Computed values

Q: What does r²SCAN+U give for Sm2MnTiO6 in P2_1/c, No. 14?
A: The rms displacement at 298 K (Sm, a) is 0.074 Å, the rms displacement at 298 K (Sm, b) is 0.066 Å, the rms displacement at 298 K (Sm, c) is 0.074 Å, the rms displacement at 298 K (Mn, a) is 0.073 Å, the rms displacement at 298 K (Mn, b) is 0.072 Å and the rms displacement at 298 K (Mn, c) is 0.069 Å.

Q: What does r²SCAN+U give for BaFe2(P2O7)F2 in Pmmn?
A: The rms displacement at 298 K (P, a) is 0.070 Å, the rms displacement at 298 K (P, b) is 0.072 Å, the rms displacement at 298 K (P, c) is 0.076 Å, the rms displacement at 298 K (O, a) is 0.091 Å, the rms displacement at 298 K (O, b) is 0.097 Å and the rms displacement at 298 K (O, c) is 0.099 Å.

Q: What does r²SCAN+rVV10 give for Ba2SnS4 in P2_1/c, No. 14?
A: The rms displacement at 298 K (Ba, a) is 0.133 Å, the rms displacement at 298 K (Ba, b) is 0.135 Å, the rms displacement at 298 K (Ba, c) is 0.116 Å, the rms displacement at 298 K (Sn, a) is 0.118 Å, the rms displacement at 298 K (Sn, b) is 0.112 Å and the rms displacement at 298 K (Sn, c) is 0.102 Å.

Q: What does r²SCAN give for ScGaS3 in Pnma, No. 62?
A: The rms displacement at 298 K (S, a) is 0.111 Å, the rms displacement at 298 K (S, b) is 0.094 Å and the rms displacement at 298 K (S, c) is 0.106 Å.

Q: What does r²SCAN+rVV10 give for CdBeTe2 in Pna2_1, No. 33?
A: The rms displacement at 298 K (Te, a) is 0.106 Å, the rms displacement at 298 K (Te, b) is 0.103 Å and the rms displacement at 298 K (Te, c) is 0.101 Å.

Q: What does r²SCAN+U give for NdTiO3 in Pnma?
A: The rms displacement at 298 K (Nd, a) is 0.070 Å, the rms displacement at 298 K (Nd, b) is 0.071 Å, the rms displacement at 298 K (Nd, c) is 0.072 Å, the rms displacement at 298 K (Ti, a) is 0.062 Å, the rms displacement at 298 K (Ti, b) is 0.060 Å and the rms displacement at 298 K (Ti, c) is 0.061 Å.

Task: estimate the r²SCAN result for SrEr2S4 in Pnma, No. 62.
Answer: rms displacement at 298 K (Sr, a) 0.107 Å, rms displacement at 298 K (Sr, b) 0.088 Å, rms displacement at 298 K (Sr, c) 0.099 Å, rms displacement at 298 K (Er, a) 0.089 Å, rms displacement at 298 K (Er, b) 0.078 Å and rms displacement at 298 K (Er, c) 0.083 Å

Task: estimate the r²SCAN result for BaNd2MnS5 in I4/mcm, No. 140.
Answer: rms displacement at 298 K (Ba, c) 0.121 Å, rms displacement at 298 K (Ba, perpendicular to c) 0.108 Å, rms displacement at 298 K (Nd, c) 0.093 Å, rms displacement at 298 K (Nd, perpendicular to c) 0.086 Å, rms displacement at 298 K (Mn, c) 0.079 Å and rms displacement at 298 K (Mn, perpendicular to c) 0.101 Å

Q: What does r²SCAN+U give for CuCo2(PO4)2 in P-1, No. 2?
A: The rms displacement at 298 K (P, a) is 0.066 Å, the rms displacement at 298 K (P, b) is 0.071 Å, the rms displacement at 298 K (P, c) is 0.071 Å, the rms displacement at 298 K (O, a) is 0.088 Å, the rms displacement at 298 K (O, b) is 0.089 Å and the rms displacement at 298 K (O, c) is 0.093 Å.

Q: What does r²SCAN+rVV10 give for Sc4Te5Se in C2/m?
A: The rms displacement at 298 K (Sc, a) is 0.100 Å, the rms displacement at 298 K (Sc, b) is 0.098 Å, the rms displacement at 298 K (Sc, c) is 0.107 Å, the rms displacement at 298 K (Te, a) is 0.108 Å, the rms displacement at 298 K (Te, b) is 0.097 Å and the rms displacement at 298 K (Te, c) is 0.099 Å.

Q: What does r²SCAN give for NiAs-type PtSb?
A: The rms displacement at 298 K (Pt, c) is 0.079 Å, the rms displacement at 298 K (Pt, perpendicular to c) is 0.112 Å, the rms displacement at 298 K (Sb, c) is 0.097 Å and the rms displacement at 298 K (Sb, perpendicular to c) is 0.085 Å.

Q: What does r²SCAN+U+rVV10 give for Mn2PdO6 in C2/m, No. 12?
A: The rms displacement at 298 K (Mn, a) is 0.075 Å, the rms displacement at 298 K (Mn, b) is 0.053 Å, the rms displacement at 298 K (Mn, c) is 0.080 Å, the rms displacement at 298 K (Pd, a) is 0.072 Å, the rms displacement at 298 K (Pd, b) is 0.049 Å and the rms displacement at 298 K (Pd, c) is 0.075 Å.

Q: What does r²SCAN+U give for CoIn2SnO6 in R3, No. 146?
A: The rms displacement at 298 K (O, c) is 0.080 Å and the rms displacement at 298 K (O, perpendicular to c) is 0.072 Å.

Q: What does r²SCAN+U give for FeTaO4 in P2/c?
A: The rms displacement at 298 K (Fe, a) is 0.065 Å, the rms displacement at 298 K (Fe, b) is 0.067 Å, the rms displacement at 298 K (Fe, c) is 0.062 Å, the rms displacement at 298 K (Ta, a) is 0.058 Å, the rms displacement at 298 K (Ta, b) is 0.056 Å and the rms displacement at 298 K (Ta, c) is 0.054 Å.

Q: What does r²SCAN+rVV10 give for K2NaAlP2 in Ibam, No. 72?
A: The rms displacement at 298 K (Al, a) is 0.097 Å, the rms displacement at 298 K (Al, b) is 0.101 Å, the rms displacement at 298 K (Al, c) is 0.091 Å, the rms displacement at 298 K (P, a) is 0.104 Å, the rms displacement at 298 K (P, b) is 0.110 Å and the rms displacement at 298 K (P, c) is 0.095 Å.

Q: What does r²SCAN+U give for CaVP2O7 in P-1, No. 2?
A: The rms displacement at 298 K (P, a) is 0.073 Å, the rms displacement at 298 K (P, b) is 0.065 Å, the rms displacement at 298 K (P, c) is 0.068 Å, the rms displacement at 298 K (O, a) is 0.096 Å, the rms displacement at 298 K (O, b) is 0.087 Å and the rms displacement at 298 K (O, c) is 0.090 Å.